Simulation summary

Compound & System & Functional & Remark & Result \\
\hline
the aqueous cleavage of the Ge-Ge bond of GeH(GeH3)(OH)-GeH3 (a cluster model of germanium) by water (helped by NH3) & 3 further explicit waters, etchant at 1 mol/L, associative path & r2SCAN-D4/SMD//B3LYP-D4 & this method missed its lab check & Gibbs free energy of association of the separated reactants into the reactant complex at 25 °C 16.5 kJ/mol; ΔG(INT1, adduct) at 25 °C relative to separated reactants 50.2 kJ/mol; ΔG(TS2, Ge–Ge cleavage) vs. separated reactants at 25 °C 97.9 kJ/mol; free energy of intermediate 2, with the bond cleaved and a new group on the centre, relative to the isolated reactants at 25 °C 78.2 kJ/mol; Gibbs free energy of TS3 (H transfer) relative to the separated reactants at 25 °C 91.5 kJ/mol; Gibbs free energy of the product complex relative to the separated reactants at 25 °C 14.5 kJ/mol \\
shorted capacitor of wurtzite Al0.67Sc0.33N (0001) on Mo(110) and under Ti-ended TiN(111) & 8 cation planes thick, ordered alloy with zigzag chains of the rarer cation, bcc Mo and rock-salt TiN strained to fit the film, abrupt single-domain model, polarized toward the top interface & r2SCAN+rVV10 & not checked against measurements; the top electrode is strained by up to 5.6% & internal electric field along the film normal (positive along the polarization) 3.9 MV/cm \\
aminated monoclinic HfO2(001) covered with bridging NH2 (3.8 per nm²) and bridging OH (3.8 per nm²) & band of the bend of NH bonded to two Hf and Si (mixed with the Si-N stretch of NH bonded to two Hf and Si; rock of CH3 bonded to Si; the lower in wavenumber of 2 such; 2 modes per cell) at the reacting site after the step N-H* + SiMe3(NMe2) → N-SiMe3* + HNMe2, 1.1 nm² supercell & r2SCAN+rVV10 & such values missed their lab check in r2SCAN+rVV10; the product may have lower forms & mean harmonic wavenumber weighted by IR intensity 813 1/cm \\
bare hexagonal La2O3(0001) & Cl atom (in Cl4Si2; bonded to Si; one of 2 alike) of reacted Si2Cl6 (split into Cl4Si2 (on La and O) and 2 × Cl (on La)), coverage 0.83 per nm² & HSE06 ΔSCF on r2SCAN+rVV10 geometries & not checked against measurements; other products may be lower; a little less sure, as it converged slowly & chemical shift ΔEb of the chlorine 2p3/2 binding energy relative to chlorine bonded to silicon in Si2Cl6 vapour -2.22 eV \\
bare zinc-blende ZnS(110) & Si atom (bonded to 3 C and Cl) of intact adsorbed SiMe3Cl, θ = 0.82 nm⁻² & HSE06 ΔSCF on r2SCAN+rVV10 geometries & its lab check passed, but had no case like this & EB(Si 2p3/2) (adsorbate-free surface E_vac = 0, calibrated to one experimental line) 106.95 eV \\
cleavage of Si2Cl6* into SiCl2SiCl3* + Cl* on a NbSi2(10-12) slab terminated by Si and pre-covered by 3.9 CH3O per nm² & 1.53 nm² surface supercell & harmonic transition-state theory on RPBE//rev-vdW-DF2 & the layer rearranges into a higher form than its reference, and a lower one may exist; any barrier to entering the layer is left out; may be too fast, as any rise to the separated fragments isn't counted & log₁₀ of the reaction probability per gas-surface collision at 300 °C, without blocking by the layer -18.8 \\
[Nb(O2)3(H2O)2]⁻ dissolved in water & roughly dodecahedral, singlet, ligand bound by 6 O; ligand, in any protonation state: peroxide & ωB97M-V/SMD//B3LYP-D4 with 12 explicit outer waters & - & total outer-water charge (IAO) -0.15 e \\
gaseous TiF4(CO) & name: carbonyltetrafluorotitanium & G0W0@ωB97X-D3(BJ)//ωB97X-D3(BJ) & not checked against measurements & binding energy of occupied level 7, counted from the highest, with levels of like energy grouped 17.9 eV; binding energy of occupied level 8, counted from the highest, with levels of like energy grouped 20.7 eV; binding energy of occupied level 9, counted from the highest, with levels of like energy grouped 36.4 eV; binding energy of occupied level 10, counted from the highest, with levels of like energy grouped 36.7 eV \\